Computed values

crystal & symmetry & case & experiment & method & remark & calculated smallest direct gap [eV] \\
\hline
Sb2Se3 & R-3c & - & Sb2Se3 (orthorhombic, Pnma): smallest direct gap = 1.17 eV (298 K) & DD-r²SCANH+SOC & - & 0.728 \\
SrCaSn$_{2}$TeS$_{3}$ & Pm, No. 6 & - & - & LC-ωPBE & - & 5.580 \\
Sn$_{3}$SiGe$_{4}$ & Pmm2, No. 25 & at 6 GPa & - & DFT-HSE06 & doubtful & 0.330 \\
AgCd$_{2}$AlS$_{4}$ & I$\bar{4}$2m, No. 121 & on the lattice of AgHg2AlS4 & - & DD-r²SCANH & - & 3.007 \\